Computed values

Within DFT-PBEsol, the (110) surface plane of Mg4In3Ga2 (C2/m, No. 12) (8.0 Å slab) (remark: doubtful: the cells may differ in a second way, such as a distortion that only some of them made, so their differences needn't come from the stated change) is found to have a density of states within about 0.2 eV of the Fermi energy of 0.409 states/eV per atom.
In substituting for W in WMo3Se7Te (P3m1) (1 in 4) was studied in MS0 (remark: doubtful: it includes the strain energy of another functional's geometry), where its substitution energy equals 4.4 eV.
Within DFT-r2SCAN, the (010) surface plane of ordered Hg0.4Zn0.6Te (Cm, No. 8) (6.6 Å slab) is found to have an IP of 5.3 eV.
Within PET-OMat-S (machine-learned potential), the (001) surface plane of CaZrP (P4/nmm, No. 129) (7.7 Å slab) is found to have a surface energy per unit area of 0.3 J/m2.
Within MGGAC, Zr substituting for Hf (next to 2 Se and 4 Te) in Hf4SSe4Te3 (P1) (1 in 8) is found to have a density of states within about 0.4 eV of the Fermi energy of 0.149 states/eV per atom.
The (001) surface plane of Al4Si (I4/m, No. 87) (14.1 Å slab) was studied in DFT (LDA), where its density of states within about 0.2 eV of the Fermi energy equals 0.427 states/eV per atom.
Within DFT-r2SCAN, Zr3N2 (Immm, No. 71) is found to have a mean atomic volume of 15 Å³/atom.
Within HISS, the (100) surface plane of TiMoVO6 (P4_2nm, No. 102) (7.0 Å slab) (remark: doubtful: this k-mesh is coarse for a metal) is found to have an IP of 7.1 eV.
Within r²SCAN+rVV10, the (0001) surface plane of Ba2NiF6 (P-3m1, No. 164) (9.0 Å slab) is found to have an IP of 4.6 eV.
Within DFT-PBEsol, the (10-10) surface plane of Y2Ir3Ga (P6_3/mmc, No. 194) (9.5 Å slab) is found to have a surface energy per unit area of 2.1 J/m2.
Within DFT-HSE06, Sb(Te) (site 3 of 3) in Cd5HgTe6 (P1, No. 1) (substitution level 1/18) is found to have a calculated largest spacing between adjacent energy levels near the Fermi level of 1.036 eV and a calculated highest occupied to lowest unoccupied eigenvalue gap of 0.000 eV.
Within DFT-PBEsol, Ta(Nb) in LaNb2Fe9 (C2/m, No. 12) (substitution level 1/6) is found to have a density of states within about 0.4 eV of the Fermi energy of 1.161 states/eV per atom, a spin polarization around the Fermi energy of -17.13 %, a net magnetic moment of the simulation cell (spin only) of 39.8 μB and a largest atomic spin magnetic moment of 2.148 μB.